{"formula": "ordered Cd₀.₆Zn₀.₄Te(0 1 0) surface", "sg": "Cm", "case": "4.5 Å slab", "xc": "BEEF-vdW", "VBM depth below vacuum [eV]": 5.61}
{"formula": "RuPS(1 0 0) surface", "sg": "P2₁/c", "case": "5.3 Å slab", "xc": "hybrid DFT (HSE06)", "VBM depth below vacuum [eV]": 5.20}